compound	space group	case	method	remark	result
surface reaction Zn(C2H5)2_ads → Zn(C2H5)_ads + C2H5_ads on Ru(0001) with a Zn precoverage of 15.7 × 10¹⁴ atoms/cm²	-	slab cell with a surface area of 1.02 nm²	harmonic transition-state theory on RPBE//rev-vdW-DF2	may be too fast, as any rise to the separated fragments isn't counted; the reactant is unbound in this method, so this means little	decadic logarithm of the forward rate coefficient in s⁻¹ at 200 °C 8.8; decadic logarithm of the forward rate coefficient in s⁻¹ at 300 °C 9.4; decadic logarithm of the forward rate coefficient in s⁻¹ at 400 °C 9.7
Al0.75Sc0.25N:Hf,C (rock salt, Hf cation fraction 2.08%, C anion fraction 2.08%)	-	fully relaxed Al35Sc12HfCN47 supercell, one special quasi-random structure	r2SCAN+rVV10	-	effective coordination number of N 5.8; average first-shell bond length of N 2.082 Å; effective coordination number of C 5.8; average first-shell bond length of C 2.104 Å
monoclinic ZrO2	P21/c	Mn on Zr's site, charge -2, spin 5/2, about C1 symmetry	DFT-HSE06	-	total spin population on the Mn atoms 4.66 electrons; total spin population on the O atoms 0.29 electrons; total spin population on the Zr atoms 0.04 electrons
amorphous-phase Hf2Si2O5N2	-	reaction Si-N + HCl → Si-Cl + H-N of one molecule with one Si-N bond, for a single 1.75 Å bond selected for its low transition-state energy, attacked Si coordinated by 2 O and 2 N, leaving N by 3 Si at 110° and 120° to that bond	r2SCAN+rVV10	not checked against measurements; a learned potential made the glass; other bonds change too; the search is unsure in glasses with a metal	initial-state energy (molecule next to the bond) referenced to the free gas and the bare glass 0.82 eV
4H-carborundum	-	Ag substitutional on Si (AgSi), 4H polytype, charge +1, spin 1, on the hexagonal site of Si, about C1 symmetry, nucleus: Si with 4 C at 1.85 to 1.89 Å, 1.85 Å from the atom with the most spin	DD-PBE0 on HSE06 geometries	-	net unpaired spin inside the atomic Voronoi polyhedron 0.012 electrons
first transition structure in the reaction where the OH⁻ anion cleaves the Si–N bond of Si(NH2)3–NH2 (a molecular model of silicon nitride) in water	-	2 further explicit waters, etchant at 1 mol/L, associative path; at this point: Si-O forms and H transfer	B3LYP-D4/C-PCM	-	Si–N(leaving group) distance 1.766 Å; unsigned wavenumber of the imaginary mode 153 1/cm; internuclear distance of the nascent Si–O bond 2.477 Å; angle between the forming bond and the leaving-group bond 176 °
loss of one F atom from adsorbed IrF6 to the Ir(100) surface, leaving IrF5* and F*	-	-	harmonic transition-state theory on rev-vdW-DF2	this method missed its lab check on barriers	decadic logarithm of the forward rate coefficient in s⁻¹ at 200 °C 12.2; decadic logarithm of the forward rate coefficient in s⁻¹ at 300 °C 12.3; decadic logarithm of the forward rate coefficient in s⁻¹ at 400 °C 12.4; lg(k_rev/s⁻¹) at 300 °C, site-normalised, unit coverages -0.3; common logarithm of the reaction probability per molecule striking the surface from the gas at 300 °C 0.0
solid Cu3(C9H15N2)3 (C9H15N2 has SMILES CC(C)c1cc(C(C)C)[n-]n1)	-	P21/c molecular crystal with 4 formula units in the primitive unit cell	rev-vdW-DF2	-	crystal density 1.419 g/cm3; lattice constant along the unique axis 13.243 Å
amorphous Ga-Zn-O with Ga:Zn = 1:5	-	Zn atom (bonded to 4 O at 1.92 to 2.13 Å), melt-quench model no. 4, without defects	HSE06 on r2SCAN geometries	such values missed their lab check; a learned potential made the glass	QCC C_Q for Zn-67 21.0 MHz
non-crystalline In–Ga–Zn oxide with [In]:[Ga]:[Zn] = 3:1:1	-	O atom (bonded to 3 In and 1 Ga at 2.00 to 2.31 Å), melt-quench model no. 6, without defects	HSE06 on r2SCAN geometries	such values missed their lab check; a learned potential made the glass	¹⁷O quadrupolar coupling constant C_Q 2.98 MHz
aqueous conversion of [Fe(C6H6NO6)(H2O)2] (distorted octahedral, sextet, ligand bound by 1 amine N and 3 carboxyl O) to [Fe(C6H6NO6)(H2O)] (trigonal bipyramidal, sextet, ligand bound by 1 amine N and 3 carboxyl O)	-	balanced by liquid water; ligand, in any protonation state: nitrilotriacetate	ωB97M-V/SMD//B3LYP-D4 with no outer waters	not checked against measurements	standard Gibbs energy change at 25 °C 15.9 kJ mol⁻¹
wurtzite AlN	P63mc	C on N's site next to Y on Al's site, charge 0, spin 1/2, about C3v symmetry, nucleus: N with 4 Al at 1.88 to 1.90 Å, 2.88 Å from the atom with the most spin, mean of 3 alike	DFT-HSE06	-	¹⁴N HFC principal value A_ii (lowest in magnitude) 4.70 MHz; ¹⁴N A-tensor eigenvalue of intermediate magnitude 4.77 MHz; ¹⁴N hyperfine A-tensor eigenvalue with the largest absolute value 12.3 MHz; core-polarization correction to the ¹⁴N Fermi-contact hyperfine coupling -2.32 MHz
wurtzite ZnO with Ca on 25% of the cation sites	-	(0001) film at +3% biaxial strain, one quasi-random Zn36Ca12O48 cell, lowest unconstrained path found for polarization reversal in 48 formula units	HSE06 on r2SCAN+rVV10 geometries	not checked against measurements	transition-state energy for polarization switching, relative to the initial polar state 31.6 meV per formula unit
reaction 5 Ni(CH2CHCH2)Cp(g) + 8 AlI3(g) + 5/2 H2(g) → Ni5Al3(s) + 5 AlCp(g) + 5 C2H2(g) + 12 I2(g) + 5 CH4(g)	-	-	r2SCAN+rVV10//rev-vdW-DF2	this method missed its lab check, putting depositions too far uphill	electronic energy of reaction 28.18 eV; thermodynamic driving force as ΔG of reaction at 200 °C, each gas at 1 bar 20.63 eV; thermodynamic driving force as ΔG of reaction at 300 °C, each gas at 1 bar 19.13 eV; thermodynamic driving force as ΔG of reaction at 400 °C, each gas at 1 bar 17.66 eV
amorphous InGaZnO4 bearing 6.9 OH groups per square nanometer	-	surface Ga atom (bonded to 3 O, and to N of the adsorbate; 1.1 Å below the adsorbate-free surface's top heavy atom) beside the adsorbed product of the step O-Zr(C5H5)(NMe2)2* + H2O → O-Zr(C5H5)(NMe2)(OH)* + HNMe2 (earlier: ZrCp(NMe2)3 binds at O-H and loses NMe2 as HNMe2), θ = 0.86 nm⁻²	r2SCAN ΔSCF on r2SCAN+rVV10 geometries	its lab check passed, but had no case like this; one small patch, and a learned potential made the glass; the surface is metastable, as it has a lower form; the product may have lower forms	Ga 2p3/2 core-level shift with respect to the substrate line 0.21 eV; ΔBE_initial(Ga 2p3/2) vs. substrate peak 0.04 eV; final-state contribution to the Ga 2p3/2 core-level shift relative to the substrate peak 0.17 eV
gas-phase ion-pair formation e⁻ + Hnacnac → CH3NC(CH3)CHCCH3⁺ (rearranged) + NHMe⁻ + e⁻	-	parent molecule: N,N'-dimethyl-2,4-pentanediimine (enamine)	CCSD(T)//ωB97X-D3(BJ)	not checked against measurements	E_th (thermochemical, 0 K) 9.14 eV
silicon dangling bond back-bonded to three oxygen atoms near the interface of SiO2 with Si0.75Ge0.25(110) coherently strained to Si	-	4.3 Å into the amorphous SiO2 from interface 2, total charge 0, reaction: Si-H + HF → Si-F + H2	DFT-HSE06	one path at one site in one model; the products have a lower arrangement; not checked against measurements	activation energy of the reverse reaction 2.45 eV; energy of the final state relative to the initial state -0.74 eV
aluminum-doped Hf0.25Zr0.75O2 in the polar Pca2_1 phase, Al on 6.25% of cation sites with compensating V_O on 1.56% of O sites	-	fully relaxed Zr23Hf7Al2O63 supercell, one special quasi-random structure	r2SCAN+rVV10	-	cell volume divided by the number of cation sites 33.42 Å3; average anion off-centering along the polar direction, relative to the fluorite sites 0.227 Å
H_i defect in amorphous In-Ga-Zn oxide, cation ratio In:Ga:Zn = 1:2:1	-	171-atom cell, configuration 8	HSE06 + transition-state theory with r2SCAN prefactors	a learned potential made the glass; the activation energy is too high, to judge by measurements	E_a(D) of the defect (q = +1, 100–400 °C) 1.44 eV; log D_0 (base 10, D_0 in cm²/s) from the Arrhenius relation D = D_0 exp(-E_a/kT), q = +1, 100 to 400 °C -1.2
C substituting for O, with F added, near the a-HfO2/a-InGaZnO4 interface	-	depth in a-InGaZnO4 = 0.9 Å, relative to interface 1	DFT-HSE06	one site in one model	net spin moment of the cell at charge -1 0.00 Bohr magnetons
amorphous In-Ga oxide (In:Ga = 3:1)	-	O atom (neighbours In at 2.05 Å (which has 5 O), In at 2.06 Å (5 O), In at 2.10 Å (6 O)), defect-free, quenched sample 7, 1 eV broadening, energy scale calibrated to ZnO's measured peak	r2SCAN with a full core hole	not checked against measurements; a learned potential made the glass	O K-edge absorption cross section at the 1st of 4 peaks 0.95 Mb; O K-edge absorption cross section at the 2nd of 4 peaks 0.56 Mb; oxygen K-edge X-ray absorption cross section at peak 3 of 4 0.76 Mb; O K-edge absorption cross section at the 4th of 4 peaks 0.39 Mb
amorphous SiO2 with Si-CH3 at a density of 4.1 nm⁻²	-	one impact of a neutral 15 eV Ar atom, θ_i = 0°, impact parameters 0.98 Å to H (1.2 Å above the top) and 1.54 Å to H (1.4 Å above the top), T = 0 K, depth zero at the host's topmost atom and positive inward	r2SCAN molecular dynamics	the total energy wasn't well conserved; one trajectory, not a mean; a learned potential made the glass	projectile's kinetic energy 49.3 fs into the simulation 3.25 eV; projectile's kinetic energy 70.7 fs into the simulation 0.91 eV; projectile's kinetic energy 167.8 fs into the simulation 1.69 eV; projectile's kinetic energy 251.4 fs into the simulation 1.59 eV; projectile's kinetic energy 341.1 fs into the simulation 0.62 eV; projectile's kinetic energy 503.1 fs into the simulation 0.10 eV
bare monoclinic HfO2(001)	-	surface Hf atom (bonded to 6 O and H; 1.2 Å below the adsorbate-free surface's top heavy atom) beside reacted B2H6 (split into BH2 (on Hf and O) and BH4 (on Hf)), coverage 0.95 per nm²	PBEsol ΔSCF on r2SCAN+rVV10 geometries	its lab check passed, but had no case like this; the surface is metastable, as it has a lower form; other products may be lower; less sure for a transition metal in a compound	Hf 4f7/2 core-level shift with respect to the substrate line 0.22 eV
gallium(III) antimonide-I	-	pair made of a Be substitutional on Ga and a Sb vacancy (BeGa–VSb), most stable configuration of each charge state	DFT-HSE06	not checked against measurements	relaxation volume ΔV_rel of the 0 charge state -25.2 Å3; min. slope of formation energy vs. (001) biaxial tensile strain across orientational variants of the defect, charge 0 64 meV/%; biaxial strain coefficient of the defect formation energy ((001) plane, tensile positive), highest value over all orientations, charge state 0 164 meV/%; minimum ∂E_form/∂ε over orientations, uniaxial tension along [110] with lateral relaxation, charge state 0 10 meV/%; strain derivative of the defect formation energy for uniaxial stress along [110] (tensile strain positive), charge state 0, maximum over defect orientations 148 meV/%
gaseous SiMe2F2	-	name: difluorodimethylsilane	G0W0@ωB97X-D3(BJ)//ωB97X-D3(BJ)	-	binding energy of the occupied level numbered 7 from the HOMO, degenerate sets counted once 15.3 eV; binding energy of the occupied level numbered 8 from the HOMO, degenerate sets counted once 15.7 eV; binding energy of the occupied level numbered 9 from the HOMO, degenerate sets counted once 16.4 eV; binding energy of the occupied level numbered 10 from the HOMO, degenerate sets counted once 17.3 eV; binding energy of the occupied level numbered 11 from the HOMO, degenerate sets counted once 18.9 eV
amorphous-phase GeS2	-	one Cl2 molecule, at rest in the lowest-energy site of one cell, centered 1.41 Å from the nearest atom of the pristine glass, shortest contact Cl–S 2.76 Å	r2SCAN+rVV10	a learned potential made the glass; for the intact gas, which may also react with the glass	net AIM charge on the molecule -0.16 e; bond length of the molecule 2.057 Å; maximum host-atom displacement 3.02 Å; deformation energy of the glass 0.12 eV; residual deformation energy of the host after guest removal 0.06 eV
cubic yttrium(III) oxide	No. 206	pair made of an Al substitutional on Y and a N substitutional on O (AlY–NO), most stable configuration of each charge state	DFT-r2SCAN	not checked against measurements	V_rel (q = +2, E_F = VBM) -4.0 Å3; relaxation volume for q = +2, E_F at the CBM 4.7 Å3
diffusion of the interstitial F in bulk MnP-type NiSi	-	-	RPBE	not checked against measurements; a path might leave an antisite behind; some host atoms leave their sites in the lowest form	energy barrier for migration 0.60 eV
MoS2 (2H polytype, P63/mmc) containing 7.7×10²⁰ Br atoms per cm³ on 2.08% of its S lattice sites	-	bulk, supercell with neutral dopants, fixed undoped r2SCAN+rVV10 lattice, Wyckoff site symmetry 3m, spin-orbit coupling omitted	HSE06 on r2SCAN+rVV10 geometries	not checked against measurements; another form is close in energy, and other methods may prefer it; its carriers are neither clearly free nor bound	theoretical doping-induced band gap change between the host-like band edges -0.017 eV
rupture of the Si–N bond of Si(OSiH3)3-NHSiH3 (a model cluster for silicon oxynitride) by a water molecule with the aid of NH3 in aqueous solution	-	3 extra explicit H2O, [etchant] = 1 M, associative pathway	PBE0-D3(BJ)/SMD//B3LYP-D4	this method missed its lab check	fourth transition-state free energy with respect to infinitely separated reactants (silicon–nitrogen bond cleavage, 25 °C) 34.7 kJ mol⁻¹; Gibbs free energy change from the separated reactants to the product complex at 25 °C -8.4 kJ mol⁻¹
amorphous Ga-Zn oxide (Ga:Zn = 5:1)	-	Ga atom (bonded to 5 O; 1.99 Å from the defect) at an O vacancy with two H 2.7 and 4.2 Å away (charge +2; as one H on metal and a hydroxyl; the missing O was bonded to 3 Ga; the metals nearest to the vacant site are Ga at 2.0 Å, Ga at 2.1 Å, Ga at 2.4 Å, Ga at 2.8 Å and Ga at 3.4 Å)	DFT-r2SCAN	not checked against measurements; a learned potential made the glass; without the cell's charged background, about 0.2 eV higher per unit of positive charge; with the core hole its sign may differ	initial-state chemical shift of the Ga 1s binding energy from its mean in the defect-free film 0.62 eV; initial-state Ga 1s core-level shift (CLS) from the same atom's binding energy in the pristine structure 0.75 eV
aqueous cleavage of the Si-As bond of SiF3-AsH2 (a cluster model of arsenic-doped silicon) by water	-	associative pathway in pure water, 3 extra explicit H2O	ωB97M-V/SMD//B3LYP-D4	this method missed its lab check	gas-phase electronic term ΔE‡_gas of the Gibbs energy of activation at 25 °C 55.9 kJ mol⁻¹; continuum solvation correction ΔΔG_solv to the free-energy barrier at 25 °C -39.3 kJ mol⁻¹; ΔZPE‡ at 25 °C -5.6 kJ mol⁻¹; thermal correction to ΔH‡ at 25 °C (ZPE not included) -1.5 kJ mol⁻¹; entropic component of the activation free energy (−TΔS, 25 °C) 46.0 kJ mol⁻¹